Calculated properties

Compound  Space group  System  Theory  Density of states within about 0.4 eV of the Fermi level [states/eV per atom]
ScZrSi  P4/nmm, #129  -  GGA-PBEsol  0.809
Y2Ir3NiAl4  P-4m2  neutral Ni interstitial, 30-atom cell  TASK  0.462
Zr3Ti3NiSb2  P31m  -  HSEsol  0.634
Si4C3Ge  Pmm2, #25  -  LAK  0.091
SrLa2AlO  P4/mmm, #123  neutral Sr on the Al site (SrAl), 30-atom cell  r2SCAN+SOC  0.673
SrAgZn  P-62m, #189  -  HSE12s  0.554
PtPd2Al  Fmmm  neutral Al-on-Pd antisite (12-fold site), 32-atom cell  r2SCAN+rVV10  0.431
γ-TiAl  -  Na substitutional on Ti (NaTi), 1 in 16  TASK  0.723